{"formula": "OH-terminated α-cristobalite SiO2(101) with 4.9 single Si-OH groups per nm²", "case": "band of the rock of CH3 bonded to N (the 2nd highest in wavenumber of 3 such; 3 modes per cell) at the reacting site after the step Mg-O-H* + Hf(NMe2)4 → Mg-O-Hf(NMe2)3* + HNMe2 (earlier: MgCp2 binds at O-H and loses Cp as CpH, then H2O replaces the grafted group's Cp with OH, releasing CpH), 1.6 nm² supercell", "xc": "rev-vdW-DF2", "remark": "such values missed their lab check in r2SCAN+rVV10; the product may have lower forms", "intensity-weighted average harmonic wavenumber [cm⁻¹]": 1120}
{"formula": "(110)-oriented Si with H surface termination", "case": "band of the bend of GeH bonded to three Si (4 modes per cell) at the reacting site before the step H* + H* → H2(g) (at two top atoms that face each other across a trough (Ge-H and Ge-H)), 1.3 nm² supercell", "xc": "r²SCAN+rVV10", "intensity-weighted average harmonic wavenumber [cm⁻¹]": 578, "harmonic band position after H → D exchange [cm⁻¹]": 413}
{"formula": "bare Ru(0001)", "case": "band of the rock of CH3 bonded to Al (the lower in wavenumber of 2 such; one mode per cell) at the reacting site after the step AlMe3 → AlMe2* + Me*, 1.0 nm² cell", "xc": "r²SCAN+rVV10", "remark": "such values missed their lab check in r2SCAN+rVV10; the product may have lower forms", "harm. freq. [cm⁻¹]": 626, "harmonic band position after H → D exchange [cm⁻¹]": 481}
{"formula": "bare Mo(110)", "case": "band of the bend of OH bonded to three Mo (the lower in wavenumber of 2 such; one mode per cell) at the reacting site before the step OH* → O* + H* (earlier: OH is adsorbed alone), 1.1 nm² cell", "xc": "r²SCAN+rVV10", "remark": "such values missed their lab check in r2SCAN+rVV10", "harm. freq. [cm⁻¹]": 553, "harmonic band position after H → D exchange [cm⁻¹]": 430}
{"formula": "tungstenite (S2W)", "sg": "#194", "case": "N-vacancy pair (N_S–V_S), 2H polytype, at the measured lattice, charge +1, C3v symmetry, local vibrational mode: the highest of 2, 2-fold degenerate", "xc": "DFT-HSE06", "harm. freq. [cm⁻¹]": 759}
{"formula": "β-Si3N4(0001) with 6.0 NH2/nm² and 6.0 NH/nm²", "case": "band of the symmetric B-H stretch of BH2 bonded to B and N (2 modes per cell) at the reacting site after the step N-H* + B2H6 → N-B2H5* + H2, 1.5 nm² supercell", "xc": "rev-vdW-DF2", "remark": "such values missed their lab check in r2SCAN+rVV10; the product may have lower forms", "intensity-weighted average harmonic wavenumber [cm⁻¹]": 2458}
{"formula": "hydroxylated monoclinic HfO2(-111) slab carrying 2.3 bridging and 2.3 terminal OH groups per square nanometer", "case": "band of the symmetric C-H stretch of CH2 bonded to C and Ga (one mode per cell) at the reacting site after the step O-H* + GaEt3 → O-GaEt2* + C2H6, 1.3 nm² supercell", "xc": "r²SCAN+rVV10", "remark": "such values missed their lab check in r2SCAN+rVV10; the product may have lower forms", "harm. freq. [cm⁻¹]": 2998, "ν_anh (Morse estimate) [cm⁻¹]": 2864, "harmonic band position after H → D exchange [cm⁻¹]": 2179}
{"formula": "3C-CSi", "case": "H-H pair (H_i–H_i), 3C polytype, charge 0, Cs symmetry, local vibrational mode: the highest of 5, mainly a stretch of C-H", "xc": "PBEsol at r²SCAN's lattice", "remark": "rough, as the stretch pulls hard on its neighbours", "harm. freq. [cm⁻¹]": 3049}
{"formula": "a-InGaZnO4 surface at a coverage of 6.9 OH/nm²", "case": "band of the bend of OH bonded to Ga (the lower in wavenumber of 2 such; one mode per cell) at the reacting site before the step O-GaMe2* + H2O → O-GaMe(OH)* + CH4 (earlier: GaMe3 binds at O-H and loses Me as CH4), 1.2 nm² supercell", "xc": "DFT-PBEsol", "remark": "such values missed their lab check in r2SCAN+rVV10; one small patch, and a learned potential made the glass; noisy force constants", "harm. freq. [cm⁻¹]": 810}
{"formula": "α-GaN", "case": "Zn-F pair (Zn_Ga–F_i), charge -1, Cs symmetry, local vibrational mode: the 2nd highest of 6, mostly of atoms other than the defect's F", "xc": "PBEsol at r²SCAN's lattice", "remark": "may lie within the host's longitudinal optical band", "harm. freq. [cm⁻¹]": 731}
{"formula": "BN", "sg": "F-43m", "case": "vacancy of N next to interstitial H, charge +1, nearly C3v symmetry, local vibrational mode: the only one, mainly a stretch of B-H", "xc": "PBEsol at r²SCAN's lattice", "harm. freq. [cm⁻¹]": 2072}
{"formula": "hydroxylated α-Al2O3(0001) slab bearing 15.3 bridging OH per square nanometer of surface", "case": "band of the bend of OH bonded to two Al (the higher in wavenumber of 2 such; one mode per cell) at the reacting site after the step O-H* + RuCp2 → O-Ru(C5H5)* + CpH, 1.4 nm² supercell", "xc": "DFT-PBEsol", "remark": "such values missed their lab check in r2SCAN+rVV10; the product may have lower forms; less sure, as it couples to atoms that were held", "harm. freq. [cm⁻¹]": 772}